First-principles data

crystal	space group	method	remark	result
chalcopyrite-type CuPN<sub>2</sub>(100) contacted by CsCl-type TmTl(111)	-	r2SCAN+rVV10 with HSE06 band edges	this method failed a lab check: a barrier's change between two metals on one substrate; 4f levels left out	Schottky barrier height for electrons 2.11 eV; Schottky barrier height for holes 1.18 eV
Pm-3m TiRu(110) on F-43m HfPdSn(110)	-	r2SCAN+rVV10	this method failed a lab check: work of separation	work of separation W<sub>sep</sub> 4.57 J/m2
AlB2-type YbSi<sub>2</sub>(10-11) on top of cubic SrTl(100), lattice match 2	-	r2SCAN+rVV10	-	work of separation W<sub>sep</sub> 1.23 J/m2; minimum interfacial distance 2.67 Å; Φ(YbSi<sub>2</sub>) − Φ(SrTl) 0.126 eV
tetragonal BaZrN<sub>2</sub>(001) on top of orthorhombic CsPbBr<sub>3</sub>(010)	-	r2SCAN+rVV10	-	work of separation W<sub>sep</sub> 0.807 J/m2; minimum interfacial distance 2.31 Å; interfacial dipole energy -2.85 eV
CuZrGe<sub>2</sub> (110)	P4/nmm, #129	DFT-r2SCAN	-	surface formation energy 1.65 J/m2
I4/mcm Nb5Si3(110) on Fm-3m Cu(110)	-	r2SCAN+rVV10	-	work of separation W<sub>sep</sub> 3.66 J/m2; minimum interfacial distance 2.36 Å; Φ(Nb<sub>5</sub>Si<sub>3</sub>) − Φ(Cu) -0.482 eV
bilayer LuSe3	-	r2SCAN+rVV10	-	perpendicular interlayer spring constant per unit area (k<sub>⊥</sub>) 64.7 GPa/nm; shear stiffness 15.1 GPa/nm; gap between the layers' outermost nuclei 3.53 Å
P63/m Si3N4(10-10) on P21/c Ba2Bi2O5(10-1), fit 2	-	r2SCAN+rVV10	-	work of separation W<sub>sep</sub> 2.32 J/m2; minimum interfacial distance 1.61 Å; interfacial dipole energy 3.81 eV
cubic ScSb(100) on top of cubic CoGa(110)	-	r2SCAN+rVV10	-	work of separation W<sub>sep</sub> 1.83 J/m2; minimum interfacial distance 2.53 Å; Φ(ScSb) − Φ(CoGa) -0.765 eV
monoclinic XeF<sub>4</sub>(10-2) on top of cubic BaSnO<sub>3</sub>(110)	-	r2SCAN+rVV10	-	work of separation W<sub>sep</sub> 2.13 J/m2; minimum interfacial distance 2.00 Å; interfacial dipole energy 1.79 eV
tetragonal CuInS<sub>2</sub>(110) covered by half-Heusler DyNiSb(110)	-	r2SCAN+rVV10 with HSE06 band edges	4f levels left out	VBO (DyNiSb relative to CuInS<sub>2</sub>) 0.733 eV; CBO (DyNiSb relative to CuInS<sub>2</sub>) -0.0238 eV
C15 ScNi<sub>2</sub>(110) on top of monoclinic Ni<sub>3</sub>Sn<sub>4</sub>(001), lattice match 2	-	r2SCAN+rVV10	-	work of separation W<sub>sep</sub> 3.08 J/m2; minimum interfacial distance 2.36 Å; Φ(ScNi<sub>2</sub>) − Φ(Ni<sub>3</sub>Sn<sub>4</sub>) -0.139 eV
Ni<sub>3</sub>CoSi<sub>4</sub>	Pm, #6	DFT-r2SCAN	-	total magnetic moment per atom 0.00 μB per atom
P-4m2 AlGaAs2(100) [zincblende (110)] on Fm-3m CaO(100)	-	r2SCAN+rVV10 with HSE06 band edges	-	VBO (AlGaAs<sub>2</sub> relative to CaO) 2.82 eV; CBO (AlGaAs<sub>2</sub> relative to CaO) -0.738 eV
orthorhombic BaTiO<sub>3</sub>(100) contacted by cubic Fe(100)	-	r2SCAN+rVV10 with HSE06 band edges	this method failed a lab check: a barrier's change between two metals on one substrate	Schottky barrier height for electrons 0.980 eV; Schottky barrier height for holes 2.54 eV
Pm-3m CsPbBr3(100) on R-3m RbDyO2(0001)	-	r2SCAN+rVV10	-	work of separation W<sub>sep</sub> 0.303 J/m2; minimum interfacial distance 3.35 Å; interfacial dipole energy 1.56 eV
P-3m1 Pr2O2S(0001) on I-42d CuInSe2(101)	-	r2SCAN+rVV10	-	work of separation W<sub>sep</sub> 0.536 J/m2; minimum interfacial distance 2.11 Å; interfacial dipole energy -0.940 eV
orthorhombic Ag<sub>2</sub>SO<sub>4</sub>(001) contacted by NaTl-type LiGa(100)	-	r2SCAN+rVV10 with HSE06 band edges	this method failed a lab check: a barrier's change between two metals on one substrate	Schottky barrier height for electrons 0.841 eV; Schottky barrier height for holes 2.32 eV
bcc Na(110) on top of monoclinic LaVO<sub>4</sub>(001)	-	r2SCAN+rVV10	-	minimum interfacial distance 2.32 Å; interfacial dipole energy -1.02 eV
double-layer CuI	-	r2SCAN+rVV10	-	ideal work of separation 0.251 J/m2; shear stiffness 9.25 GPa/nm; gap between the layers' outermost nuclei 3.39 Å
Bi4Se3S3	R3m	r2SCAN+D4	-	misfit strain for the best simple symmetry-preserving match to hexagonal BN(0001) 6.08 %
fcc Al(100) on top of orthorhombic CsS(011)	-	r2SCAN+rVV10	-	minimum interfacial distance 3.70 Å; interfacial dipole energy 1.38 eV
AlGaAs<sub>2</sub>(110) contacted by C<sub>49</sub>-TiSi<sub>2</sub>	-	DFT-r2SCAN	-	interfacial energy γ 1.29 J/m2
cubic ZnSe(111)A covered by cubic Na<sub>2</sub>Se(111), lattice match 3	-	r2SCAN+rVV10 with HSE06 band edges	-	VBO (Na<sub>2</sub>Se relative to ZnSe) -0.610 eV; CBO (Na<sub>2</sub>Se relative to ZnSe) -0.00444 eV
tetragonal MgF<sub>2</sub>(110) covered by cubic Si(110)	-	r2SCAN+rVV10 with HSE06 band edges	-	VBO (Si relative to MgF<sub>2</sub>) 6.45 eV; CBO (Si relative to MgF<sub>2</sub>) -2.07 eV
tetragonal BaSe<sub>3</sub>(001) on top of kesterite Cu<sub>2</sub>ZnSnS<sub>4</sub>(001)	-	r2SCAN+rVV10	-	minimum interfacial distance 2.31 Å
cubic ScNiSb(110) on top of rhombohedral BiAlO<sub>3</sub>(11-20)	-	r2SCAN+rVV10	-	minimum interfacial distance 2.00 Å
F-43m AgI(110) on P63/mmc BN(0001)	-	r2SCAN+rVV10	-	work of separation W<sub>sep</sub> 0.184 J/m2; minimum interfacial distance 3.52 Å; interfacial dipole energy 0.0861 eV
rhombohedral oxyfluoride-structured YOF(0001) covered by Pb(111)	-	r2SCAN+rVV10 with HSE06 band edges	-	Schottky barrier height for electrons 2.86 eV
hexagonal Zr(10-11) on top of TiO<sub>2</sub>(110) (P4<sub>2</sub>/mnm)	-	r2SCAN+rVV10	this method failed a lab check: work of separation	work of separation W<sub>sep</sub> 3.57 J/m2
BeTe(110) contacted by Na	-	DFT-r2SCAN	-	interfacial energy γ -2.01 J/m2
α-Ga(100) on top of rhombohedral Al<sub>4</sub>C<sub>3</sub>(0001)	-	r2SCAN+rVV10	-	minimum interfacial distance 2.23 Å; interfacial dipole energy 0.724 eV